amorphous Al2O3 film on amorphous InGa3Zn2O8, O atom (bonded to 2 Ga at 1.79 to 1.93 Å and 1 In at 2.15 Å; 4.6 Å from the defect's centre; 4.6 Å into the amorphous InGa3Zn2O8 from the interface) at an O vacancy (charge 0; 6.5 Å into the amorphous InGa3Zn2O8 from the interface) in a stack / HSE06 (remark: one small model of the interface) / q_IAO(O) in the ground state -0.82 e